First-principles data

HSE06 ΔSCF run on SiO2 on Si(001), Si atom (bonded to 1 F at 1.58 Å and 3 O at 1.60 to 1.62 Å; bonded to the added F; 3.2 Å into the amorphous SiO2 from the interface) at a Si dangling bond (backed by three O) with added F (charge 0; 2.9 Å into the amorphous SiO2 from the interface) in a stack (remark: atoms' shifts narrowly missed their lab check; one small model of the interface; the frozen core made Si's shifts 12% too large in test molecules) finished: core-level Si 2p binding-energy shift (relative to the same atom without the defect) = 1.06 eV